First-principles data

Calculations on antipolar o-ZrO2 (Pbca) (pinned to the (001) surface mesh of the polar phase at +3% biaxial strain, own lowest-energy film orientation) with DFT-r2SCAN (remark: not checked against measurements) yield a shortest pseudocubic lattice parameter of 4.921 angstrom, a pseudocubic lattice parameter bpc, with apc ≤ bpc ≤ cpc of 5.224 angstrom and a long-axis lattice parameter of the pseudocubic cell of 5.445 angstrom.
Calculations on the isolated neutral Mo–Ir diatomic system (lowest electronic state found, relative to the separated-atom limit) with scalar-relativistic LDA (remark: not checked against measurements; lacks spin-orbit coupling, which matters here) yield an interaction potential at an internuclear distance of 1.1 Å of 137.4 eV, an interaction potential at an internuclear distance of 1.2 Å of 80.93 eV, an interaction potential at an internuclear distance of 1.3 Å of 45.91 eV, an interaction potential at an internuclear distance of 1.4 Å of 24.29 eV, an interaction potential at an internuclear distance of 1.5 Å of 11.04 eV and an interaction potential at an internuclear distance of 1.6 Å of 3.041 eV.
With DFT-r2SCAN, we obtain for the complex formed by carbon incorporated on the nitrogen sublattice and carbon incorporated on the silicon sublattice in beta-Si3N4 (charge +1, C1 symmetry, local vibrational mode: the 2nd highest of 4, in a phonon gap) (remark: its lab check passed, but had no case like this; the structure may be metastable in r2SCAN) a harmonic frequency ω of 812 1/cm, an ω_harm (84-site cell, 1 k-point) of 803 1/cm and a harmonic LVM frequency ω of the doubly ¹³C-labeled defect (both ¹²C replaced) of 805 1/cm.
Calculations on CsCl-type HgLu (Pm-3m) with RPBE yield a unit-cell parameter a of 3.698 angstrom. In experiments on it, a = 3.607 Å (CsCl type, 298 K).
Calculations on a free-standing Hf0.5Zr0.5O2 slab (parent phase: polar orthorhombic Pca21, orientation: (001), cation layers: 6) (polar axis c, Hf and Zr in alternate planes, at +3% biaxial strain, with 1 × (OH⁻ added on the positive face and H⁺ added on the negative face) per 28 Å² cell) with LDA on r²SCAN+rVV10 geometries (remark: not checked against measurements) yield a relative energy of the identically strained bulk counterpart (unstrained monoclinic P21/c bulk taken as zero) of 170.2 meV per cation.
Calculations on gaseous HfCl3(NEt2) (name: trichloro(diethylamido)hafnium) with ωB97M-V without VV10//ωB97X-D3(BJ) yield a dipole moment μ of 3.73 D.
With rev-vdW-DF2//r²SCAN+rVV10, we obtain for the reaction In(C2H5)* + F* + C2H6(g) → In(C2H5)2* + HF(g) at a top In atom (originally bonded to 3 O and 3 F) on fluorinated In2O3(111) surface of the bixbyite phase at a F coverage of 3.4 nm⁻² (1.78 nm² surface cell) (remark: not checked against measurements; a state may be metastable) a ligand uptake energy (negative = exothermic) of 2.88 eV.
Calculations on an ordered monolayer of the phosphonic acid C12H27O3P (R-PO(OH)2 → RPO3H* + ½ H2, R = dodecyl) on clean tungsten (110) surface (surface density 3.54 molecules per nm², 1 in each cell) with rev-vdW-DF2 (remark: not checked against measurements) yield a reaction energy per molecule relative to the uncoated surface and gas-phase molecules (negative = favorable) of -3.59 eV, a grafting energy per unit area from the vapour onto the ungrafted surface (negative = favourable) of -12.7 eV/nm² and a work function of the bare surface of 5.06 eV.
With r²SCAN-D4/SMD//B3LYP-D4, we obtain for Si–O bond cleavage in Si(OH)3-OTi(OH)3 (titanium silicate cluster model) by OH⁻ in aqueous solution (microsolvated by 3 extra waters, 1 mol/L etchant, associative route) (remark: this method missed its lab check; the metal has fewer neighbors than in many solids, so may react far more easily than its film; the metal may hold too few waters; forms with a further bridge, which can be much lower, were left out) an effective activation Gibbs energy at 25 °C (maximum rise above the lowest preceding minimum, reactants included) of 72.9 kJ mol⁻¹ and a log10 of the per-bond transition state theory rate in s⁻¹ at 25 °C in 1 M etchant of 0.0.
Calculations on the gas-phase dissociative electron attachment e⁻ + AlHMeCl → AlHMe + Cl⁻ with r²SCAN-D4//ωB97X-D3(BJ) (remark: not checked against measurements) yield a reaction threshold energy from thermochemistry at 0 K of 1.56 eV.
Calculations on an O atom (of a hydroxyl; neighbours Ga at 2.01 Å (which has 5 O), Ga at 2.11 Å (6 O), In at 2.25 Å (5 O); H at 0.991 Å; 0.99 Å from the defect) at an O vacancy holding two H (charge +2; as one H on metal and a hydroxyl; the missing O was bonded to 3 Ga; nearest metals Ga at 1.8 Å, Ga at 2.4 Å, Ga at 2.8 Å, Ga at 2.9 Å and Ga at 3.1 Å) in amorphous oxide with a metal composition of In:Ga:Zn = 1:4:1 with DFT-r2SCAN (remark: not checked against measurements; a learned potential made the glass; without the cell's charged background, about 0.2 eV higher per unit of positive charge; with the core hole its sign may differ) yield a ΔEB(O 1s, initial state) with respect to the pristine-film O average of 0.98 eV and an O 1s BE shift (initial state only, same atom, defective minus pristine) of 1.34 eV.
Calculations on the isolated neutral He–Se diatomic system (lowest electronic state found, relative to the separated-atom limit) with scalar-relativistic MP2 (remark: not checked against measurements) yield an interaction potential at an internuclear distance of 0.7 Å of 55.81 eV, an interaction potential at an internuclear distance of 0.8 Å of 32.73 eV, an interaction potential at an internuclear distance of 0.9 Å of 19.44 eV, an interaction potential at an internuclear distance of 1 Å of 11.78 eV, an interaction potential at an internuclear distance of 1.1 Å of 7.386 eV and an interaction potential at an internuclear distance of 1.2 Å of 4.866 eV.
With rev-vdW-DF2//r²SCAN+rVV10, we obtain for the reaction MoO2Cl2 → MoO2Cl* + Cl* at a full inhibitor layer of butylphosphonic acid (bound by BuPO3H2 + OH* → PC4H10O3* + H2O; 3.3 per nm²) on amorphous HfO2 surface with an OH density of 6.7 nm⁻² (1.19 nm² supercell) (remark: not checked against measurements; an unconfirmed saddle; one patch of a glass that a learned potential made) a ΔETS (vs. separated reactants) of 0.17 eV, a barrier height measured from the adsorbed state of 0.68 eV and a TS energy on the inhibited surface relative to that on the uninhibited surface, each at its best site of 1.52 eV.
Calculations on the dissociation of SiH2I2* into SiH2I* and I* on the Si-terminated TiSi(210) surface (lattice parameters b < c < a) with harmonic transition-state theory on r²SCAN+rVV10//rev-vdW-DF2 (remark: the same calculation in rev-vdW-DF2 missed its lab check on barriers; it probably has a faster way to split; no saddle, as the path falls straight to the products) yield a log10 k_fwd (s⁻¹) at 200 °C of 11.3, a log10 k_fwd (s⁻¹) at 300 °C of 11.6, a log10 k_fwd (s⁻¹) at 400 °C of 11.8, a log10 of the reverse rate constant in s⁻¹ at 300 °C, per site at unit coverages of 8.6 and a log10 of the reactive uptake coefficient per gas-surface collision at T = 300 °C of 0.0.
Calculations on the gas-phase dissociative electron attachment e⁻ + EtSH → CH3CHSH + H⁻ (parent molecule: ethanethiol) with r²SCAN-D4//ωB97X-D3(BJ) (remark: not checked against measurements) yield a reaction threshold energy from thermochemistry at 0 K of 3.03 eV.
With ωB97M-V/SMD//B3LYP-D4, we obtain for the aqueous cleavage of the In-O bond of In(OH)2(H2O)-OSn(OH)3 (a cluster model of an oxide of In, Ga, Zn or Sn, such as IGZO or ITO) by H2O2 (keeping its O-O bond) (3 further explicit waters, etchant at 1 mol/L, a path on which the metal first binds the new group) (remark: this method missed its lab check; the metal has fewer neighbors than in many solids, so may react far more easily than its film; the metal may hold too few waters; ωB97M-V's barriers on metals are below measured ones; forms with a further bridge, which can be much lower, were left out) an effective activation Gibbs energy at 25 °C (maximum rise above the lowest preceding minimum, reactants included) of 41.6 kJ mol⁻¹ and a log10 of the per-bond transition state theory rate in s⁻¹ at 25 °C in 1 M etchant of 5.5.
With r²SCAN+rVV10, we obtain for a surface Si atom (bonded to 3 Si, and to N of the adsorbate; 0.5 Å below the adsorbate-free surface's top heavy atom) beside intact adsorbed N2H4 on adsorbate-free Si(100) with buckled Si-Si dimers in a p(2×2) arrangement (0.85 nm⁻² coverage) (remark: at best metastable, as a reacted form is lower) a minimum bond distance r_min(Si–Si) of 2.35 angstrom, a largest bond length d(Si–Si) of 2.41 angstrom and an interatomic distance of the Si-N bond (substrate to adsorbate) of 1.94 angstrom.
Calculations on B2 AlIr (Pm-3m) with DFT-HSE06 (remark: not checked against measurements) yield an AFS (sum of spin-up and spin-down) of 11.4 Å⁻², a vF (Fermi-surface average) of 9.94 ×10⁵ m/s and a N(EF) of 0.145 states/(eV atom).
With scalar-relativistic MP2, we obtain for the isolated neutral B–K diatomic system (lowest electronic state found, relative to the separated-atom limit) (remark: not checked against measurements) an interaction potential at an internuclear distance of 1.3 Å of 9.064 eV, an interaction potential at an internuclear distance of 1.4 Å of 6.566 eV, an interaction potential at an internuclear distance of 1.5 Å of 4.823 eV, an interaction potential at an internuclear distance of 1.6 Å of 3.512 eV, an interaction potential at an internuclear distance of 1.8 Å of 1.636 eV and an interaction potential at an internuclear distance of 2 Å of 0.445 eV.
With rev-vdW-DF2, we obtain for an ordered monolayer of the silanetriol C11H27NO3Si (O-H* + R-Si(OH)3 → O-Si(OH)2R* + H2O, R = 11-aminoundecyl) on α-cristobalite SiO2(101) (4.9 single silanols/nm²) (surface density 4.9 molecules per nm², 2 in each cell) (remark: this kind of calculation missed its lab check; such tilts were far too large; the silanes aren't cross-linked) an average angle between the molecular tails and the surface normal of 30 deg.
Calculations on the reaction HfCl2* + 2 F* → Hf vacancy + HfF2Cl2(g) at a top Hf atom (originally bonded to 6 F) on HfF4(100) (1.52 nm² cell) with RPBE//r²SCAN+rVV10 (remark: not checked against measurements; a state may be metastable) yield an E_des(etch product) of 0.27 eV.
With r²SCAN+rVV10, we obtain for polar orthorhombic (Pca21) Hf0.5Zr0.5O2 with Y on 6.25% of the cation sites and compensating vacancies on 1.56% of the O sites ((001) film at -2% biaxial strain, one quasi-random Hf15Zr15Y2O63 cell) (remark: not checked against measurements) an a lattice parameter of 5.157 angstrom, a unit-cell parameter b of 4.954 angstrom and a c-axis length of 5.161 angstrom.
With DFT-HSE06, we obtain for palladium incorporated on the lanthanum sublattice in hexagonal La2O3 (P-3m1) (remark: less sure for a partly filled d or f shell; r2SCAN misplaces the host's 4f levels; the host's gap may be too narrow) a trap level Et − Ev (3+/2+) of 0.80 eV, a trap depth Ec − Et (3+/2+) of 4.47 eV, a trap level Et − Ev (2+/+) of 1.24 eV, a trap depth Ec − Et (2+/+) of 4.04 eV, a trap level Et − Ev (+/-) of 1.28 eV and a trap depth Ec − Et (+/-) of 4.00 eV.
With a collision-limit estimate on ωB97M-V//PBE0-D3(BJ), we obtain for the gas-phase reaction ZrCl4(NHMe2) → ZrCl4 + HNMe2 (remark: not checked against measurements) a log10 of an upper bound on the high-pressure rate constant in s⁻¹ at 200 °C of 6.4, a log10 of an upper bound on the high-pressure rate constant in s⁻¹ at 300 °C of 8.4 and a log10 of an upper bound on the high-pressure rate constant in s⁻¹ at 400 °C of 9.8.
Calculations on iodoethane adsorbed on pristine Mo(110) (1.12 nm² supercell) with r²SCAN+rVV10 yield a d(I_ads–Mo_surf), shortest of 2.80 angstrom, a percentage elongation of the most stretched C-I bond of the adsorbate of 5 % and a Bader net charge of the adsorbate of -0.11 e.
With ωB97M-V//ωB97X-D3(BJ), we obtain for the gas-phase dissociation SnH2(OMe)2⁻ → SnH2(OMe)⁻ + OCH3 (remark: not checked against measurements) a ΔE_diss(0 K) of 1.49 eV.
Calculations on the transition state of the gas-phase protolysis Ir(acac)(CO)2 + HCl → IrCl(CO)2 + Hacac (singlet path; Hacac: acetylacetone (enol), acac: acetylacetonate) with ωB97X-D3(BJ) yield a modulus of the imaginary frequency ω‡ of 448 1/cm and a sum of Hirshfeld atomic charges Σq over the fragment from reactant 1 of 0.19 e.
Calculations on B migration by the interstitial mechanism in Au (Fm-3m) (path: the lowest for long-range travel) with DFT-PBEsol (remark: this method missed its lab check) yield a minimum eigenvalue of ΔPij = Pij(saddle) − ⟨Pij(ground state)⟩, averaged over orientations, P being the elastic dipole tensor (positive for expansion) of -1.5 eV, a second-largest eigenvalue of the migration dipole tensor P_sad − ⟨Pgs⟩, ground state averaged over its orientations, positive sign for dilation of 5.7 eV and a max. principal value of the migration dipole tensor, transition state minus orientational average of the ground state (> 0 for expansion) of 5.7 eV.
Calculations on surface-bound cyclo[CH(SiCl3)CHCHCHCH] on the Si-terminated RhSi(011) slab (MnP-type bulk cell with b < a < c) with detailed balance with unit sticking on r²SCAN+rVV10//rev-vdW-DF2 (remark: the same calculation in rev-vdW-DF2 missed its lab check on binding energies) yield a log10 of the desorption rate constant in s⁻¹ at 200 °C of -0.9, a log10 of the desorption rate constant in s⁻¹ at 300 °C of 2.6 and a log10 of the desorption rate constant in s⁻¹ at 400 °C of 5.1.
Calculations on atomic H coadsorbed with Cp on Ru(0001) (Cp preadsorbed at 2.5 per nm²) (surface cell area 1.59 nm²) with rev-vdW-DF2 (remark: this method missed its lab check on clean surfaces) yield a formation energy E_f with respect to gaseous H2 of -0.74 eV.
With HSE06 band edges on the r²SCAN+rVV10 line-up, we obtain for a zero-bias MIM junction of FE HfO2(001) (Pca2_1) with Ru(0001) on both sides (8 cation layers, hexagonal close-packed Ru strained into lattice match with the film, sharp-interface monodomain model, P relative to Fm-3m fluorite) (remark: this method missed its lab check; the electrode is strained by up to 6.4%) an electron barrier height for polarization directed away from the interface of 2.91 eV, an electron Schottky barrier height with polarization pointing toward the interface of 3.13 eV, a hole barrier Φh at the interface with negative bound polarization charge of 3.26 eV and a hole SBH at the interface on the head side of the polarization vector of 3.04 eV.
With DFT-HSE06, we obtain for antimony incorporated on the arsenic sublattice in monoclinic As2Se3 (Wyckoff position 4e, coordinated by 3 Se at 2.43 Å on average) a sole stable charge state of 0.00 e.